Calculated properties

Q: What does r2SCAN meta-GGA give for Fe3Pt2 (space group P4/mmm, tetragonal)?
A: The E_form is -0.27 eV/atom.

Task: estimate the r2SCAN meta-GGA result for PdPtAuZn (space group P4mm, tetragonal).
Answer: E_form -0.35 eV/atom

Task: estimate the r2SCAN meta-GGA result for TbDyO2(CN2) (space group P3m1, trigonal).
Answer: E_form -2.42 eV/atom

Task: estimate the r2SCAN meta-GGA result for PbSeO4 (space group I4_1/a, tetragonal).
Answer: E_form -1.03 eV/atom
Experimentally, PbSeO4 (orthorhombic) has a formation enthalpy of -617 kJ/mol, or -1.07 eV/atom.

Task: estimate the r2SCAN+rVV10 result for C10H20I2Si2 (space group P-1).
Answer: E_form -0.12 eV/atom

Task: estimate the r2SCAN meta-GGA result for PrPd2As2 (space group I4/mmm, tetragonal).
Answer: E_form -0.94 eV/atom

Q: What does r2SCAN meta-GGA give for LaVO2(IO3)4·H2O (space group P2_1, monoclinic)?
A: The E_form is -1.15 eV/atom.

Task: estimate the r2SCAN meta-GGA result for Sr2Ir (space group Fm-3m, cubic).
Answer: E_form -0.11 eV/atom

Q: What does r2SCAN meta-GGA give for Zr4RhPt (space group Cmmm)?
A: The E_form is -0.68 eV/atom.

Q: What does r2SCAN meta-GGA give for Mg3TaPt4 (space group P4/mmm)?
A: The E_form is -0.84 eV/atom.

Task: estimate the r2SCAN+rVV10 result for C10H10Cu2O12 (space group P21/c).
Answer: E_form -0.77 eV/atom

Task: estimate the r2SCAN meta-GGA result for Y2Ni9Al (space group Cmmm, orthorhombic).
Answer: E_form -0.39 eV/atom

Q: What does r2SCAN meta-GGA give for BaAu6Si (space group R-3m, rhombohedral)?
A: The E_form is -0.36 eV/atom.

Task: estimate the r2SCAN meta-GGA result for TiTaN (space group Pnma, orthorhombic).
Answer: E_form -1.25 eV/atom

Task: estimate the r2SCAN meta-GGA result for ScCoIr2Ga4 (space group R-3m, rhombohedral).
Answer: E_form -0.50 eV/atom

Task: estimate the r2SCAN meta-GGA result for YCuIn2 (space group I4/mmm).
Answer: E_form -0.45 eV/atom